Calculated properties

Fd-3m Ge_(1−x)Zn_x with x = 0.781% (3.4×10²⁰ substitutional Zn atoms per cm³), non-SOC calculation, ordered array of neutral impurities, host at its undoped r2SCAN lattice constants, conduction band edge defined at L | r²SCAN (remark: not checked against measurements) | shift on doping of the lowest level into which the conduction band edge splits 0.030 eV | spectral weight of the lowest level into which the conduction band edge splits 74 % | shift on doping of the second-lowest level into which the conduction band edge splits 0.094 eV | spectral weight of the second-lowest level into which the conduction band edge splits 19 %
S-substituted BAs (F-43m, As-site dopant fraction 3.12%, dopant concentration 1.1×10²¹ cm⁻³), periodic dopants in charge state q = 0, undoped lattice parameters from r2SCAN, w/o SOC | LAK on r²SCAN geometries (remark: not checked against measurements) | shift on doping of the lowest level into which the conduction band edge splits -0.127 eV | spectral weight of the lowest level into which the conduction band edge splits 76 % | shift on doping of the second-lowest level into which the conduction band edge splits -0.063 eV | spectral weight of the second-lowest level into which the conduction band edge splits 19 %